First-principles data

Q: What does transition-state theory with Eckart tunneling on ωB97M-V//ωB97X-D3(BJ) give for the ligand redistribution SiCl2(CH3)2(g) + Al(CH3)3(g) → SiCl(CH3)3(g) + Al(CH3)2Cl(g) (remark: not checked against measurements)?
A: The base-10 logarithm of the limiting high-pressure rate constant k_∞ in cm³ molecule⁻¹ s⁻¹ at 100 °C is -28.4, the base-10 logarithm of the limiting high-pressure rate constant k_∞ in cm³ molecule⁻¹ s⁻¹ at 200 °C is -25.7, the base-10 logarithm of the limiting high-pressure rate constant k_∞ in cm³ molecule⁻¹ s⁻¹ at 300 °C is -23.9 and the base-10 logarithm of the limiting high-pressure rate constant k_∞ in cm³ molecule⁻¹ s⁻¹ at 400 °C is -22.6.

Q: What does rev-vdW-DF2 give for an ordered monolayer of the carboxylic acid C5H10O2 (R-COOH → RCOO* + ½ H2, R = butyl) on clean TiC(100) surface (molecular coverage 3.57 nm⁻², 1 per periodic cell) (remark: this kind of calculation missed its lab check; such changes were mostly too negative)?
A: The work-function modification Δϕ due to the coating is -0.33 eV.

Q: What does harmonic transition-state theory on rev-vdW-DF2 give for the surface reaction (CH3)2NNH2_ads → CH3N(CH2)NH2_ads + H_ads on Mo(110) with 5.3 × 10¹⁴ cm⁻² of preadsorbed I (simulation cell of 1.12 nm² in the surface plane) (remark: this method missed its lab check on clean surfaces' barriers; the barrier may be too high, as the path starts above the reactants' lowest state; may be too fast, as any rise to the separated fragments isn't counted)?
A: The log10 k_f(200 °C) in s⁻¹ is 4.2, the log10 k_f(300 °C) in s⁻¹ is 5.5 and the log10 k_f(400 °C) in s⁻¹ is 6.5.

Q: What does LDA give for orthorhombic Pca21 ZrO2 in which Al atoms clustered next to one another take 12.5% of the metal sites and 3.12% of the O atoms are removed to balance the charge (σ = 0, Zr28Al4O62 simulation cell, monodomain, direction 1 = longest axis, direction 3 = +P defined from the fluorite structure) (remark: not checked against measurements; uncertain, as one strain is very soft)?
A: The 33 component of the piezoelectric strain tensor d is -6.2 pm/V, the 31 component of the piezoelectric strain tensor d is -0.7 pm/V, the 32 component of the piezoelectric strain tensor d is -5.0 pm/V, the 15 component of the piezoelectric strain tensor d is -1.1 pm/V and the 24 component of the piezoelectric strain tensor d is 7.7 pm/V.

Q: What does HSE06-D3(BJ)//r2SCAN+rVV10 with a ωB97M-V cluster correction give for the etch step H(g) → H (on its neighbour Si), with the surface's Si-Si parted (the first reaction of H• near the Si-Si back bond of (*Ge)(*GeCl)(*Si)SiCl) on Si0.5Ge0.5(100)-(2×1), with one Cl on each dimer atom (1.22 nm² cell) (remark: not checked against measurements; one random arrangement of the alloy)?
A: The pre-reaction adsorption energy, negative for a bound state is -0.02 eV and the ΔE from the separated reactants to the product is -0.96 eV.

Q: What does HSE06 ΔSCF on r2SCAN+rVV10 geometries give for a surface In atom (bonded to 3 P, and to N of the adsorbate; 0.1 Å below the adsorbate-free surface's top heavy atom) beside the adsorbed product of the step Ti(NMe2)4 → Ti(NMe2)3* + NMe2* on clean InP(110) (surface concentration Γ = 0.68 nm⁻²) (remark: its lab check passed, but had no case like this; its calibration, in a metal, may not carry over; the product may have lower forms)?
A: The E_B(In 3d5/2) (adsorbate-free surface E_vac = 0, calibrated to one experimental line) is 448.91 eV.

Task: estimate the r2SCAN+rVV10 result for a single Al adatom on Al(111) with 25% of the surface-layer atoms replaced by Au (remark: this method missed its lab check on metal adatoms; the added element's arrangement is assumed).
Answer: atomic adsorption energy with respect to the isolated atom (negative means binding) -2.809 eV

Task: estimate the rev-vdW-DF2//r2SCAN+rVV10 result for the ligand transfer F* + TiCl4 → Cl* + TiFCl3, which hands Cl to the added Zr atom (originally bonded to 6 F; already with 1 Cl in place of as many F) on β-phase ZrF4(100) with a single added ZrF4 unit (lateral cell area of 1.54 nm²) (remark: r2SCAN+rVV10 missed its lab check on barriers; a higher saddle may lie on the way; a lower path may exist; the saddle may be that of another motion).
Answer: activation energy from the initial state 0.18 eV, apparent activation barrier relative to the separated reactants -0.48 eV, activation energy of the reverse reaction, measured from the adsorbed products 0.12 eV and overall activation barrier including product desorption (maximum energy increase from any state to a subsequent one) 0.76 eV

Q: What does PBEsol on rescaled r2SCAN geometries give for the bound Br–vacancy pair, with the vacancy on the N site, in AlTiN2 (space group I4_1/amd) (Br, neighbours 3×Al, 3×Ti, 10×N, cost of the vacancy included, Br sourced from Br2 gas, extracted N returned to the pure element) (remark: not checked against measurements)?
A: The energy of solution ΔE_sol (ZPE not included) is 7.27 eV and the energy of solution corrected for zero-point vibrations using r2SCAN frequencies is 7.31 eV.

Q: What does binary-encounter-Bethe (BEB) theory on G0W0 levels//ωB97X-D3(BJ) give for gaseous HfMeF (name: fluoro(methyl)hafnium) (remark: not checked against measurements; the spin-orbit correction may lower a closed shell slightly too much)?
A: The maximum total ionisation cross section by electron impact is 10.0 Å² and the electron ionization (EI) cross-section peak energy is 67 eV.

Task: estimate the HSE06 ΔSCF on r2SCAN+rVV10 geometries result for a Ru atom (in a molecule with no bond to the surface; bonded to 10 C) of intact adsorbed Ru(EtCp)2 on Si3N4(0001) (β phase, NH2: 6.0 nm⁻², NH: 6.0 nm⁻²) (surface concentration Γ = 0.67 nm⁻²) (remark: not checked against measurements; less sure for a transition metal in a compound).
Answer: core-level Ru 3d5/2 binding-energy shift (relative to Ru bonded to 10 C in gaseous Ru(EtCp)2) -0.79 eV

Q: What does LAK on r2SCAN geometries give for an In atom (neighbours O at 2.09, 2.13, 2.22, 2.26 and 2.33 Å; H at 1.92 Å; nearest metal Zn at 2.92 Å; 1.92 Å from the defect) at interstitial H (charge -1; as H on metal; nearest metals In at 1.9 Å, In at 2.0 Å, In at 3.0 Å, Zn at 3.5 Å and Zn at 3.6 Å) in amorphous In-Ga-Zn-O (In:Ga:Zn = 2:1:3) (remark: such values missed their lab check, which had only other elements; a learned potential made the glass; usually not the lowest form at this charge; includes a lasting rearrangement of the glass)?
A: The nuclear quadrupole interaction constant C_Q(¹¹⁵In) is 118 MHz and the η_Q is 0.85.

Q: What does r2SCAN + transition-state theory with a kT/h prefactor give for an O vacancy near the amorphous SiO2/β-Ga2O3(-201) interface (0.4 Å into the amorphous SiO2 from interface 1, total charge 0, reaction: the O vacancy + H2 → 2 H on its cations) (remark: one path at one site in one model; not checked against measurements)?
A: The common logarithm of the forward rate coefficient in s⁻¹, with zero-point correction, at 125 °C is 7.1, the common logarithm of the forward rate coefficient in s⁻¹, with zero-point correction, at 400 °C is 9.7, the log10 of the ZPE-corrected reverse rate constant in s⁻¹ at 125 °C is -24.0 and the log10 of the ZPE-corrected reverse rate constant in s⁻¹ at 400 °C is -8.7.

Task: estimate the RPBE on rescaled rev-vdW-DF2 geometries result for Nb substituting for one Rh atom at a depth of 5.2 Å in Rh(110) (remark: the same calculation in rev-vdW-DF2 missed its lab check on pure metals).
Answer: substitutional energy of Nb at the Rh site (μ_Nb and μ_Rh from the pure solids) -1.88 eV

Q: What does r2SCAN-D4//ωB97X-D3(BJ) give for the ligand-exchange reaction MoCl5 + Al(N(CH3)2)3 → Mo(N(CH3)2)Cl4 + Al(N(CH3)2)2Cl in the gas phase (remark: not checked against measurements)?
A: The relative enthalpy of the transition state at 298 K, doublet path, step 2/2, versus separated reactants is -132.4 kJ mol⁻¹.

Task: estimate the optB88-vdW//rev-vdW-DF2 result for the reaction Ru(hfac)2(CO)2* → Ru(CF3C(O)CC(CF3)O)(hfac)(CO)2* + H* on Ru(0001) precovered with 5.0 O per nm² (1.59 nm² cell, hfac: hexafluoroacetylacetonate) (remark: the same calculation in rev-vdW-DF2 missed its lab check on clean surfaces' barriers; the barrier may be too high, as the path starts above the reactants' lowest state).
Answer: barrier height from the adsorbed reactant to the transition state 1.41 eV and difference in gas-referenced transition-state energy between the covered and clean surfaces (covered − clean) 1.28 eV

Q: What does r2SCAN give for a vacancy–strontium defect pair (V_O–Sr_Hf) in ZrHfO4 (space group Pc) (alloy with ordered site occupancies, energetically preferred defect structure taken separately for each charge) (remark: the supercell may bias an open shell's anisotropy; not checked against measurements)?
A: The lowest principal value of the force dipole tensor at defect charge q = -1, Fermi level at the top of the valence band (positive when it dilates the crystal) is 10.0 eV, the P_2 (principal elastic dipole components ordered P_1 ≤ P_2 ≤ P_3, positive = expansive), q = -1, E_F = E_VBM is 13.5 eV and the maximum principal elastic dipole, charge -1, E_F − E_VBM = 0 (positive for expansion) is 16.3 eV.

Task: estimate the r2SCAN on r2SCAN+rVV10 geometries result for a C atom (bonded to 3 H and N; C-N 1.44 Å; one of 2 alike) of intact adsorbed Hf(NMe2)4 on hydroxylated MgO(111) (13.1 bridging OH/nm²) (surface concentration Γ = 1.09 nm⁻²).
Answer: Bader charge on C in the ground state 0.51 e, C Bader charge (core-hole state, incl. hole charge) -0.69 e, change in adsorbate Bader electron population from the ground state to the core-hole state (overestimates electron transfer) 0.13 and spread of initial-state C 1s binding-energy shifts over like sites (maximum minus minimum) 0.12 eV

Q: What does r2SCAN give for a Zn atom (bonded to 3 O at 1.86 to 1.89 Å) in amorphous GaZnO_x (Ga/Zn = 1/5) (quenched, defect-free, sample ID 4) (remark: such values missed their lab check; a learned potential made the glass)?
A: The ⁶⁷Zn C_Q is 57.6 MHz and the η_Q is 0.16.

Task: estimate the HSE06 result for W on In's site next to Zn on Ga's site in InGaZnO4 (space group P2/m) (Ga and Zn ordered in rows, charge 0, spin 1, on the In site with 6 O at a mean 2.19 Å, about Cs symmetry) (remark: sensitive to the k-mesh).
Answer: sum of Ga atomic spin populations 0.00 electrons, sum of In atomic spin populations 0.07 electrons, sum of O atomic spin populations 0.38 electrons, sum of W atomic spin populations 1.53 electrons and sum of Zn atomic spin populations 0.01 electrons

Q: What does rev-vdW-DF2 give for an ordered monolayer of the alkyne C10H18 (R-C≡CH → RCC* + ½ H2, R = octyl) on clean iridium (111) surface (molecular coverage 4.49 nm⁻², 2 per periodic cell)?
A: The number of gauche defects in the chains is 0 per cell, the average number of bonds anchoring the adsorbate to the surface is 5 per molecule and the mean molecule–substrate carbon–iridium bond distance is 2.13 Å.

Task: estimate the r2SCAN + T-matrix and Boltzmann transport result for potassium substituting for zinc in ZnO (direction-averaged, q = -1, n_def = 1e20 cm⁻³, carrier-phonon scattering not included) (remark: this method missed its lab check on dopants that give free carriers; the defect's scattering is probably a little low).
Answer: phonon thermal conductivity degradation (T = 300 K) 37 % and added lattice thermal resistivity Δ(1/κ_L) at 300 K 12 m K/kW

Q: What does rev-vdW-DF2 give for a parallel bilayer of MgCl2 on GaS midway between AbbA BcA and AbbA CaB stacking (stacking notation starts at the bottom, capitals mark anions, common in-plane lattice imposed on the layers) (remark: not checked against measurements)?
A: The total-energy difference E_tot − E_tot(AbbA BcA) is 10.32 meV per unit cell, the interlayer distance between facing atomic planes is 3.242 Å and the electrostatic potential difference (vacuum above minus vacuum below) is 92.7 mV.

Task: estimate the PW6B95-D3(BJ)//ωB97X-D3(BJ) result for the reactant complex of the gas-phase protolysis Pt(CH3O)(CH3)(cod) + CH3OH → Pt(CH3O)2(cod) + CH4 (singlet; cod: 1,5-cyclooctadiene) (remark: not checked against measurements).
Answer: ΔH_298 with respect to the isolated reactants -38.9 kJ mol⁻¹

Q: What does r2SCAN+rVV10 give for polar orthorhombic (Pca21) HfO2 with Y on 6.25% of the cation sites and compensating vacancies on 1.56% of the O sites ((111) film at -3% biaxial strain, one quasi-random Hf30Y2O63 cell, lowest unconstrained path found for polarization reversal in 32 formula units) (remark: the saddle is unconfirmed)?
A: The average volume per cation in the transition-state structure is 32.78 Å3 and the calculated bandgap (at the transition state) is 4.53 eV.

Q: What does r2SCAN give for an added Ga atom in RhSi (space group Pnma) (having replaced one Si by kick-out, that Si pushed off its site)?
A: The Ga Bader charge is 0.51 e, the Ga site moment, m(Ga) is 0 Bohr magnetons, the defect relaxation volume is 16.9 Å3, the closest Ga-Si contact is 2.35 Å and the closest Ga-Rh contact is 2.40 Å.

Q: What does HISS give for a near-interface N dangling bond back-bonded to two Si for Si3N4 on polar Al0.25Ga0.75N faces (2.4 Å into the amorphous Si3N4 from interface 2, the N face, (000-1), of Al0.25Ga0.75N against Si3N4, total charge 0, reaction: N-H + H′2 → N-H′ + HH′) (remark: one path at one site in one model; an end point may not be fully relaxed; more than one step, with one saddle converged; not checked against measurements)?
A: The barrier for the forward reaction is 1.24 eV.

Q: What does ωB97M-V/C-PCM//B3LYP-D4 give for the aqueous cleavage of the Ge-O bond of Ge(GeH3)3-OH (a cluster model of germanium) by water (3 further explicit waters, in pure water, associative path) (remark: this method missed its lab check)?
A: The Gibbs free energy of activation ΔG‡ at 25 °C for the greatest climb from the reactants or any previously reached minimum is 113.4 kJ mol⁻¹ and the log10 of the Eyring rate constant per bond (s⁻¹) in pure water at 25 °C is -7.1.

Task: estimate the PBEsol on HSE06 geometries result for a Si vacancy (charge 0; 2.1 Å into the Si from the interface; nearest its centre are Si at 1.3 Å, Si at 2.1 Å and Si at 2.2 Å) in a stack of SiO2 on Si(001) under 1.5% biaxial compression (remark: atoms' shifts narrowly missed their lab check; one small model of the interface).
Answer: defect-induced initial-state Si 2p binding-energy shift for one atom 3.9 Å from the defect center (higher-valued of 2 site types at that distance) 0.06 eV, initial-state shift in the 1s binding energy of one oxygen atom caused by the defect centered 4.0 Å away -0.09 eV, change in Si 2p binding energy on introducing the defect (initial-state model, single atom, lower in value of 2 kinds of site 4.0 Å from the defect centre) -0.17 eV, defect-induced initial-state Si 2p binding-energy shift for one atom 4.0 Å from the defect center (higher-valued of 2 site types at that distance) -0.02 eV and initial-state shift in the 2p binding energy of one silicon atom caused by the defect centered 4.1 Å away 0.09 eV

Q: What does DD-PBE0 on HSE06 geometries give for lithium substituting for gallium in GaP (charge -1, spin 1/2, about C3v symmetry, nucleus: P with 3 Ga at 2.31 to 2.33 Å and 1 Li at 2.33 Å, 3.94 Å from the atom with the most spin, mean of 3 alike)?
A: The atomic spin population (Voronoi partitioning) is 0.035 electrons.

Task: estimate the RPBE//rev-vdW-DF2 result for the H adatom on Al/Co-terminated CoAl(110) at an initial O coverage of 4.4 nm⁻² (simulation cell of 0.91 nm² in the surface plane) (remark: the same calculation in rev-vdW-DF2 missed its lab check on clean surfaces; the layer rearranges into a lower form than its reference).
Answer: formation energy referenced to gas-phase H2 -0.62 eV and ΔE_ads relative to the clean surface (positive = weaker adsorption) -0.02 eV

Task: estimate the optB88-vdW//rev-vdW-DF2 result for H elimination from adsorbed H2O to adsorbed OH on Si-terminated IrSi(011) (lattice axes b < a < c) carrying 15.3 preadsorbed Si/nm² (simulation cell of 1.57 nm² in the surface plane) (remark: the same calculation in rev-vdW-DF2 missed its lab check on clean surfaces' barriers; the surface itself rearranges; the layer is metastable).
Answer: barrier height from the adsorbed reactant to the transition state 0.25 eV and E_a,rev (from separately adsorbed products) 2.18 eV